Calculated properties

Formula; Symmetry; System; Method; Result
CaMnO3; Pnma; (001) surface; r²SCAN+U; surface formation energy 1.40 J m-2
DySCl; P21/c; -; r²SCAN+rVV10; r2SCAN-BTE phonon thermal conductivity at 300 K, maximised over all directions 3.41 W m⁻¹ K⁻¹